Calculations on the manganese telluride Mn3Te4 (C2/m) with DFT-r2SCAN yield a formation energy of -0.47 eV per atom.

Calculations on the indium gallium sulfide InGa4S7 (Pmn2_1) with r2SCAN+rVV10 yield a formation energy of -0.72 eV per atom.